Within PBE0-D3(BJ)//ωB97X-D3(BJ), gaseous NbH3 (name: niobium trihydride) (remark: not checked against measurements) is found to have an anion VDE of 1.49 eV.
Within CCSD(T)//ωB97X-D3(BJ), gaseous W(PF3) (name: (trifluorophosphine)tungsten) (remark: not checked against measurements; a ground state's spin is unsure; spin-contaminated; lacks the spin-orbit correction) is found to have an anion VDE of 2.37 eV.
Within ωB97M-V//ωB97X-D3(BJ), gaseous O2 (name: oxygen) (remark: not checked against measurements) is found to have an anion VDE of 0.89 eV.
gaseous GaMe3(AsH3) (name: (arsine)trimethylgallium) was studied in PBE0-D3(BJ)//ωB97X-D3(BJ) (remark: not checked against measurements; the ion is at best metastable), where its anion VDE equals 1.50 eV.
Within ωB97M-V//ωB97X-D3(BJ), gaseous Rh(hfac) (name: (hexafluoroacetylacetonato)rhodium) (remark: not checked against measurements; spin-contaminated) is found to have an anion VDE of 1.84 eV.
Within ωB97M-V//ωB97X-D3(BJ), gaseous ZnEt2(thf) (name: diethyl(tetrahydrofuran)zinc) (remark: not checked against measurements; the ion is at best metastable) is found to have a VDE of the anion (dissociated into weakly bound fragments) of 0.26 eV.
gaseous PbOF2 (name: difluorooxolead) was studied in CCSD(T)//ωB97X-D3(BJ) (remark: not checked against measurements; not a one-electron transition, so may not be a spectrum's first strong band), where its anion VDE equals 4.76 eV.
gaseous WOS (name: oxosulfidotungsten) was studied in B2GP-PLYP-D3(BJ)//ωB97X-D3(BJ) (remark: not checked against measurements; spin-contaminated), where its anion VDE equals 2.57 eV.
gaseous MoBr(CO)2 (name: bromodicarbonylmolybdenum) was studied in CCSD(T)//ωB97X-D3(BJ) (remark: not checked against measurements), where its anion VDE equals 2.98 eV.
Within B2GP-PLYP-D3(BJ)//ωB97X-D3(BJ), gaseous RhI3 (name: rhodium triiodide) (remark: not checked against measurements; a ground state's spin is unsure; not a one-electron transition, so may not be a spectrum's first strong band; probably a little low, as the bonds to iodine come out too short) is found to have an anion VDE of 4.05 eV.
gaseous HfMeF (name: fluoro(methyl)hafnium) was studied in r2SCAN-D4//ωB97X-D3(BJ) (remark: not checked against measurements), where its anion VDE equals 0.72 eV.
gaseous ReF (name: rhenium monofluoride) was studied in CCSD(T)//ωB97X-D3(BJ) (remark: not checked against measurements), where its anion VDE equals 1.73 eV.